Crystal & Symmetry & Case & Method & Result \\
\hline
InAl2N3 & Cm & - & DFT-PBEsol & energy of formation -1.0 eV/atom \\
NbW4 & R-3m & Nb-site Ta (Ta_Nb), 25% Ta-doped & DFT-PBE & lattice constant a 4.532 Å; lattice constant c 13.89 Å; mean distance from the doped site to its 8 nearest neighbours 2.786 Å; change in volume per atom 0.101 % \\
TiAsCl & P3m1 & two-dimensional structure, 2-layer slab & PBE+D3(BJ) & calculated band gap 0.5 eV \\
alpha-MoSi2 & - & (001) surface, 15.6 Å thick layer & DFT-PBE & density of states within about 0.2 eV of the Fermi level 0.246 states/eV per atom \\
ordered Ga0.5Al0.5As & Pmc21 & neutral Al-on-Ga antisite defect (Al_Ga), 32-site supercell & HSE06@PBE & calculated widest gap near the Fermi level 1.582 eV; calculated gap between filled and empty levels 1.582 eV \\
MnP-type NiSi & Pnma & (100) surface, 7.6 Å film & DFT-PBE & surface energy 2.2 J/m2 \\
ordered W0.25Mo0.75 & R-3m & - & DFT-PBE & density of states within about 0.2 eV of the Fermi level 0.571 states/eV per atom; mean Fermi velocity 7.644 10⁵ m/s \\
GaAl4P5 & Cm & Ge substituting for Al (site 1 of 2), 1 in 12 & DFT-PBE & calculated widest gap near the Fermi level 1.572 eV; calculated gap between filled and empty levels 0.000 eV \\